First-principles data

According to HSE06, LaAuO [P4/nmm] has a computed band gap of 0.33 eV.
According to an optimally tuned hybrid (PBE-based, with a spin-orbit correction), LuLiS2 [#166] has a computed E_g^dir − E_g (optimally tuned hybrid) of 1.29 eV.
At the r²SCAN level, Fe2CeP2 [#139] shows a density of 7.00 g/cm^3, a ΔE vs. competing phases of 29 meV per atom, an E_coh of 4.89 eV per atom and a D(E_F) of 0.46 per eV per atom.
At the r²SCAN+rVV10 level, Bi4Ba4Te4S7 [#12] shows a heat of formation of -1.18 eV per atom.
At the r²SCAN level, CuY2LuS4 [#123] shows a density of 5.68 g/cm^3, a ΔE vs. competing phases of 234 meV per atom, an E_coh of 5.36 eV per atom and a D(E_F) of 0.22 per eV per atom.
At the HSE06 level, TaTe2Cl6 [#12] shows a computed band gap of 1.42 eV.
According to r²SCAN, Pt6Sb [P4/mmm] has a computed band gap of 0.00 eV.
According to r²SCAN, Nb2ZrMgS6 [#8] has a cell volume per atom of 19.6 Å³ per atom.
At the HSE06 level, ThCs2I3Cl3 [#156] shows a computed smallest valence-to-conduction band separation at the same k-point of 4.39 eV.
According to r²SCAN+D4, Sb2TeSe2 [R3m] has a density of 6.01 g/cm^3 and a ΔE vs. competing phases of 12 meV per atom.
At the r²SCAN level, VOF [P41212] shows a cell volume per atom of 10.9 Å³ per atom.
At the r²SCAN+U level, NiCaF5 [#2] shows a highest magnetic moment on any atom of 0.90 μ_B, a magnetization of 0.00 T and an E(lowest non-FM order) − E(FM) of -32 meV per magnetic atom.